## LaCo4B4(001) slab (space group P42/n), film 3.8 angstroms in thickness
HSE06 hybrid DFT results
density of states N(E) averaged over approximately E_F ± 0.2 eV: 0.416 states/eV per atom